| crystal | space group | system | method | remark | result |
|---|---|---|---|---|---|
| Cd2SnO4 | C2/m | (100) surface, 10.0 Å film | HSE06 | - | nearest-neighbor distance averaged over all atoms 2.071 angstrom; geometric slab thickness excluding atomic radii 7.702 angstrom; minimum nearest-neighbour distance 1.994 angstrom |
| Mg3YSc3 intermetallic | #176 | (0001) facet, 10.5 Å thick film | r2SCAN | - | nearest-neighbor distance averaged over all atoms 3.196 angstrom; geometric slab thickness excluding atomic radii 8.155 angstrom; minimum nearest-neighbour distance 3.155 angstrom |
| Rh2CoAl | P3m1 | (11-20) surface, 6.7 Å film | r2SCAN | - | nearest-neighbor distance averaged over all atoms 2.443 angstrom; geometric slab thickness excluding atomic radii 5.659 angstrom; minimum nearest-neighbour distance 2.349 angstrom |
| Mo2Si3Ge | Amm2 | (010) surface, 9.1 Å film | r2SCAN | - | nearest-neighbor distance averaged over all atoms 2.544 angstrom; geometric slab thickness excluding atomic radii 7.195 angstrom; minimum nearest-neighbour distance 2.506 angstrom |
| MgZr2Pt intermetallic | #99 | (110) facet, 11.7 Å thick film | r2SCAN | - | nearest-neighbor distance averaged over all atoms 2.826 angstrom; geometric slab thickness excluding atomic radii 9.583 angstrom; minimum nearest-neighbour distance 2.694 angstrom |
| SiSbSe3 | #148 | atomically thin sheet, N = 2 layers | HSE06+D3 | - | nearest-neighbor distance averaged over all atoms 2.401 angstrom; geometric thickness (center to center of the outermost atoms) 10.59 angstrom; average interlayer spacing 6.939 angstrom |
| MgSc3Fe2 | P4/mmm | (110) surface, 8.8 Å film | r2SCAN | - | nearest-neighbor distance averaged over all atoms 2.684 angstrom; geometric slab thickness excluding atomic radii 7.582 angstrom; minimum nearest-neighbour distance 2.572 angstrom |
| Rh4Co intermetallic | #12 | (100) facet, 11.4 Å thick film | PBEsol | - | nearest-neighbor distance averaged over all atoms 2.574 angstrom; geometric slab thickness excluding atomic radii 10.43 angstrom; minimum nearest-neighbour distance 2.559 angstrom |
| Ni2CuAl intermetallic | #119 | (100) facet, 7.1 Å thick film | r2SCAN | - | nearest-neighbor distance averaged over all atoms 2.453 angstrom; geometric slab thickness excluding atomic radii 5.330 angstrom; minimum nearest-neighbour distance 2.443 angstrom |
| antiperovskite Sr3GeO(001) surface | #62 | 7.1 Å thick film | PBEsol | doubtful: the cell's symmetry or starting geometry may have kept it from a lower structure | nearest-neighbor distance averaged over all atoms 2.576 angstrom |
| La2AsTe(110) surface | #123 | 15.6 Å thick film | r2SCAN | - | nearest-neighbor distance averaged over all atoms 3.093 angstrom; geometric slab thickness excluding atomic radii 13.30 angstrom; minimum nearest-neighbour distance 2.928 angstrom |
| titanium molybdenum carbide (Ti2MoC3) | #62 | (001) facet, 9.1 Å thick film | r2SCAN | - | nearest-neighbor distance averaged over all atoms 2.080 angstrom; geometric slab thickness excluding atomic radii 7.776 angstrom; minimum nearest-neighbour distance 1.984 angstrom |
| CrIr5 intermetallic | #65 | (010) facet, 22.7 Å thick film | PBEsol | - | nearest-neighbor distance averaged over all atoms 2.616 angstrom; geometric slab thickness excluding atomic radii 20.58 angstrom; minimum nearest-neighbour distance 2.538 angstrom |
| In5NP2Sb2(11-20) surface | #160 | 6.3 Å thick film | r2SCAN | - | nearest-neighbor distance averaged over all atoms 2.503 angstrom; geometric slab thickness excluding atomic radii 5.337 angstrom; minimum nearest-neighbour distance 2.083 angstrom |
| Ti5Sn intermetallic | - | thin (100)-oriented layer, approximately 8 Å thick, with Nb on the outermost Ti sites | PBEsol | - | nearest-neighbor distance averaged over all atoms 2.785 angstrom; geometric thickness (center to center of the outermost atoms) 6.557 angstrom; substituent–host nearest-neighbor distance in the film 2.726 angstrom |
| V4AuAlC2 | P-6m2 | (11-20) surface, 5.8 Å film | r2SCAN | - | nearest-neighbor distance averaged over all atoms 2.128 angstrom; geometric slab thickness excluding atomic radii 4.532 angstrom; minimum nearest-neighbour distance 1.884 angstrom |
| In3Ga2P4Sb(11-20) surface | #160 | 8.2 Å thick film | r2SCAN | - | nearest-neighbor distance averaged over all atoms 2.466 angstrom; geometric slab thickness excluding atomic radii 7.886 angstrom; minimum nearest-neighbour distance 2.316 angstrom |
| Zr3S | I-4 | (100) surface, 10.7 Å film | r2SCAN | - | nearest-neighbor distance averaged over all atoms 2.671 angstrom; geometric slab thickness excluding atomic radii 9.755 angstrom; minimum nearest-neighbour distance 2.548 angstrom |
| cerium bromide(0001) surface | #176 | 12.9 Å thick film | PBEsol | - | nearest-neighbor distance averaged over all atoms 2.933 angstrom; geometric slab thickness excluding atomic radii 11.36 angstrom; minimum nearest-neighbour distance 2.894 angstrom |
| Au4Ag5 | I4/mmm | (110) surface, 12.2 Å film | r2SCAN | - | nearest-neighbor distance averaged over all atoms 2.880 angstrom; geometric slab thickness excluding atomic radii 10.34 angstrom; minimum nearest-neighbour distance 2.864 angstrom |
| Ag2ZrCl6 | R-3 | (0001) surface, 17.5 Å film | HSE06 | - | nearest-neighbor distance averaged over all atoms 2.513 angstrom; geometric slab thickness excluding atomic radii 14.80 angstrom; minimum nearest-neighbour distance 2.402 angstrom |
| Ba2PdSn6 intermetallic | #164 | (10-10) facet, 11.9 Å thick film | r2SCAN | - | nearest-neighbor distance averaged over all atoms 2.925 angstrom; geometric slab thickness excluding atomic radii 9.851 angstrom; minimum nearest-neighbour distance 2.702 angstrom |
| HfPd6Zn5 | Cmmm | (010) surface, 12.0 Å film | r2SCAN | - | nearest-neighbor distance averaged over all atoms 2.646 angstrom; geometric slab thickness excluding atomic radii 10.39 angstrom; minimum nearest-neighbour distance 2.616 angstrom |
| Cd2HgS2Se(010) surface | #44 | 6.3 Å thick film | HSE06 | - | nearest-neighbor distance averaged over all atoms 2.519 angstrom; geometric slab thickness excluding atomic radii 4.649 angstrom; minimum nearest-neighbour distance 2.468 angstrom |